{"compound": "Sb2Se3", "space_group": "Pnma, #62", "system": "free-standing 2D crystal, thickness 1 layer", "method": "vdW-DF-cx", "remark": "doubtful: it includes the strain energy of another functional's geometry", "formation enthalpy [eV atom⁻¹]": -0.15}
{"compound": "HfZrSn3S5Se5", "space_group": "P3m1, #156", "method": "rev-vdW-DF2", "remark": "doubtful: it includes the strain energy of another functional's geometry", "excess enthalpy over a mechanical mixture of P3m1 Zr2Sn3S5Se5 and P3m1 Hf2Sn3S5Se5 [meV atom⁻¹]": 1.176}
{"compound": "C15 HfZn2", "space_group": "Fd-3m", "system": "Ti substituting for Hf, 1 in 8", "method": "PW91", "remark": "doubtful", "electronic DOS in a window of about ±0.4 eV centered on the Fermi energy [states/eV per atom]": 0.912}
{"compound": "(11-20) ZnTlGaO4 surface", "space_group": "R3m, #160", "system": "8.5 Å thick film", "method": "PBE+D3(BJ)", "ionisation energy [eV]": 5.95}
{"compound": "tetragonal ZrH2", "system": "oxygen at the hydrogen position (O_H), 1/32 substitution", "method": "r2SCAN", "unit cell dimension a [Å]": 3.497, "length of lattice vector c [Å]": 4.553, "avg. dopant–NN distance (6 neighbors) [Å]": 2.180, "ΔV_atom/V_atom [%]": 1.329}
{"compound": "GeSi3O8", "space_group": "Cmmm, #65", "system": "neutral oxygen-site vacancy (V_O) (site 3 of 3), 24-site supercell, all Δμ = 0 relative to the elemental phases", "method": "PBE", "formation enthalpy [eV]": 6.02}
{"compound": "BaCaSb4", "space_group": "Pm, #6", "system": "cadmium at the antimony position (Cd_Sb) (site 4 of 4), 1/16 substitution", "method": "r2SCAN", "remark": "doubtful: it includes the strain energy of another functional's geometry", "substitution energy [eV]": 0.21}
{"compound": "(11-20) Zn2STe surface", "space_group": "R3m, #160", "system": "4.0 Å thick film", "method": "PBEsol", "surface energy [J m-2]": 0.25}